Calculated properties

[r2SCAN + Landauer transport] copper-containing Σ = 5 (001) twist boundary in face-centred cubic Al, Al-site substitution, solute areal density 2.51 nm⁻² (remark: this method missed its lab check on pure metals' clean boundaries; the solute changed the boundary's structure; may not be converged): additional specific resistance due to the solute = 0 fΩ m², area-specific resistance = 0.282 fΩ m², mean electron reflection probability = 29.2 %, specific Landauer conductance (per unit area) = 1.036 ×10¹⁵ S/m²